Computed values

formula, functional, length of the Co-I bond to the dissociating ligand before dissociation [Å], total bond order to the leaving ligand (Wiberg-Mayer analysis), compliance-based force constant of the bond that breaks [N/m], total Bader charge of the departing ligand in the reactant complex [e], "vertical bond dissociation energy, electronic energy only [kJ/mol]"
gas-phase reaction CoI(CO)4 → Co(CO)4 + I, PBE0-D3(BJ), 2.583, 0.50, 135, -0.29, 196